First-principles data

CaZrMn₄Si₄ in P4/mmm | r2SCAN meta-GGA | max. atomic moment: 2.39 μ_B | net magnetization: 0.00 T | absolute value of the spin polarization at E_F: 0.00 % | min(E_non-FM) − E_FM: -20 meV per magnetic atom
ErPdGa₂ in Cmcm | r2SCAN meta-GGA | shear modulus: 57 GPa | elastic modulus: 145 GPa
BaRh₃Sn₂ in P6/mmm | r2SCAN meta-GGA | density ρ: 8.98 g/cm³ | energy relative to competing phases: -37 meV atom⁻¹ | crystal binding energy relative to isolated atoms: 4.74 eV per atom | density of states at the Fermi level: 0.35 per eV per atom
NdFe4B4 in P42/n, (100) surface | r2SCAN meta-GGA | surface energy σ: 2.1 J m⁻²
Sr₂Ga₃ in Immm | the RPA on formation and cohesion (on r2SCAN's orbitals) | compound formation energy from RPA total energies: -0.393 eV per atom | cohesive energy E_coh from ACFDT-RPA: 2.64 eV per atom
BaCd₂P₂ in P3̄m1 | r2SCAN+rVV10 | compression modulus: 59 GPa
Sr2SiS4 in P21/m | r2SCAN meta-GGA | density ρ: 3.19 g/cm³ | energy relative to competing phases: -61 meV atom⁻¹ | crystal binding energy relative to isolated atoms: 4.69 eV per atom [experiment: density = 3.18 g/cm³ (monoclinic, direct density measurement)]
Ca₅MnO₆ in C2/m | r2SCAN meta-GGA | volumetric elastic modulus: 122 GPa | shear modulus: 74 GPa | elastic modulus: 185 GPa
C15 LaRh2 in Fd-3m, (111) surface | r2SCAN meta-GGA | surface energy σ: 1.6 J m⁻²
GePN₃ in Cc | r2SCAN meta-GGA | compression modulus: 121 GPa
Sc₃CrC₄ in Immm, spin-unpolarized | r2SCAN meta-GGA | density ρ: 4.32 g/cm³ | crystal binding energy relative to isolated atoms: 6.21 eV per atom | density of states at the Fermi level: 0.628 per eV per atom
KLiSO4 in P31c | HSE06 hybrid DFT | computed smallest direct gap: 7.35 eV
Pt2Si3 in P63/mmc, (0001) surface | GGA-PBEsol | surface energy σ: 1.4 J m⁻²
Fe4Pt in I4/mmm, (105) surface | r2SCAN meta-GGA | surface energy σ: 2.2 J m⁻²
TaPd in P4/nmm | r2SCAN meta-GGA | volume: 16 Å³/atom
InSbO₄·H₂O in P1̄ | r2SCAN meta-GGA | formation energy per atom: -1.3 eV per atom